First-principles data

r2SCAN meta-GGA gives Ti4Ge2N7 (space group R-3m) a density of 5.17 g/cm³, an energy above competing phases of 42 meV/atom, a cohesive energy of 5.85 eV/atom and a states at Fermi level of 0.25 per eV per atom.
r2SCAN meta-GGA predicts that HfGeCl6 (space group R3) has a density of 3.36 g/cm³, an energy above competing phases of 3 meV/atom and a cohesive energy of 3.91 eV/atom.
r2SCAN+U predicts that Dy7ScMo6O30 (space group R-3, #148) (without spin polarization) has a density of 7.10 g/cm³.
r2SCAN meta-GGA gives Mn2TiGe (space group Fm-3m, #225) a density of 6.83 g/cm³, an energy above competing phases of 160 meV/atom, a cohesive energy of 4.03 eV/atom and a states at Fermi level of 0.56 per eV per atom.
r2SCAN meta-GGA gives Li2La2Pr4Ga (space group I4/mmm, #139) a density of 5.49 g/cm³, an energy above competing phases of 75 meV/atom and a states at Fermi level of 0.90 per eV per atom.
r2SCAN+rVV10 predicts that (SF3)(BF4) (space group R3m, #160) has a density of 2.32 g/cm³, an energy above competing phases of 15 meV/atom and a cohesive energy of 4.11 eV/atom.
r2SCAN+U predicts that PbCuGe2O6 (space group Pbca, #61) has a density of 6.72 g/cm³ and an energy above competing phases of 40 meV/atom.
r2SCAN meta-GGA predicts that SrGaAsTe (space group Cmc21, #36) has a density of 4.94 g/cm³, an energy above competing phases of 328 meV/atom and a cohesive energy of 3.36 eV/atom.
r2SCAN meta-GGA predicts that Nd2PdPtO5 (space group Pm, #6) has a density of 9.12 g/cm³ and an energy above competing phases of -10 meV/atom.
r2SCAN+U predicts that Cu2MgPtO4 (space group Cmmm, #65) has a density of 7.39 g/cm³.
r2SCAN meta-GGA predicts that Ta3Mo3N4 (space group P4mm, #99) has a density of 12.72 g/cm³, an energy above competing phases of 62 meV/atom, a cohesive energy of 6.85 eV/atom and a states at Fermi level of 0.30 per eV per atom.
r2SCAN meta-GGA gives CuAu-I-type MnPt a density of 14.11 g/cm³, an energy above competing phases of -173 meV/atom, a cohesive energy of 5.21 eV/atom and a states at Fermi level of 0.09 per eV per atom.